Simulation summary

rhombohedral Ba₂Pd₃Zn₁₄ (R3m, rhombohedral)
functional: r²SCAN
enthalpy of formation: -0.30 eV per atom

Hf2Zr3N5 (R3m)
functional: r²SCAN
enthalpy of formation: -1.94 eV per atom

La2RhI2 (R-3m)
functional: r²SCAN+rVV10
enthalpy of formation: -1.28 eV per atom

rhombohedral ZnSn₂Cl₆ (R3, rhombohedral)
functional: r²SCAN+rVV10
enthalpy of formation: -1.25 eV per atom

monoclinic CoO(OH) (P2₁/c, monoclinic), NSP calculation
functional: r²SCAN
enthalpy of formation: -1.23 eV per atom

orthorhombic NaMnFeH₇ (Imm2, orthorhombic)
functional: GGA-PBE
enthalpy of formation: 0.00 eV per atom

AgZn2InTe4 (I-42m)
functional: HSEsol
enthalpy of formation: -0.47 eV per atom

orthorhombic UNpReB₆ (Pbam, orthorhombic)
functional: r²SCAN
enthalpy of formation: -0.61 eV per atom

monoclinic Tl₂PbHfS₄ (P2/m, monoclinic)
functional: r²SCAN+rVV10
enthalpy of formation: -1.00 eV per atom

trigonal RbGd₃O₄F₂ (P3̄m1, trigonal)
functional: r²SCAN+rVV10
enthalpy of formation: -3.63 eV per atom

orthorhombic Ag₂CdSe₂ (Cmc2₁, orthorhombic)
functional: r²SCAN+rVV10
enthalpy of formation: -0.26 eV per atom

orthorhombic WOsB₄ (Pmmn, orthorhombic)
functional: r²SCAN
enthalpy of formation: -0.35 eV per atom

hexagonal BaFeBO₄ (P6₃, hexagonal)
functional: r²SCAN+U+rVV10
enthalpy of formation: -2.52 eV per atom

monoclinic Fe₃W₃O₈ (C2, monoclinic)
functional: r²SCAN+U
enthalpy of formation: -1.58 eV per atom

orthorhombic Rb₉I₇ (Immm, orthorhombic)
functional: r²SCAN+rVV10
enthalpy of formation: -1.45 eV per atom

rhombohedral PbSnO₃ (R3̄, rhombohedral)
functional: r²SCAN+rVV10
enthalpy of formation: -1.66 eV per atom

BaFe3Ti4O12 (Im-3)
functional: r²SCAN+U
enthalpy of formation: -2.73 eV per atom

CoFe4GaO8 (R3m)
functional: r²SCAN+U
enthalpy of formation: -1.68 eV per atom

hexagonal KCuSe (P6₃/mmc, hexagonal)
functional: HSE
enthalpy of formation: -0.84 eV per atom

orthorhombic Sr₂Hf₂Te₅Se (Pmc2₁, orthorhombic)
functional: r²SCAN+rVV10
enthalpy of formation: -1.42 eV per atom

rhombohedral Ba₄Mn₃SiO₁₂ (R3̄m, rhombohedral)
functional: r²SCAN
enthalpy of formation: -2.70 eV per atom

tetragonal Tl₂CoPdF₆ (P4/mmm, tetragonal)
functional: r²SCAN+U
enthalpy of formation: -1.95 eV per atom

orthorhombic FeIrCl₆ (Fdd2, orthorhombic)
functional: r²SCAN+U+rVV10
enthalpy of formation: -0.87 eV per atom

monoclinic CuBr₂ (P2₁/c, monoclinic)
functional: r²SCAN+rVV10
enthalpy of formation: -0.40 eV per atom
measured: CuBr2 (C2/m): formation enthalpy -141.8 kJ/mol, or -0.4899 eV/atom (298.15 K)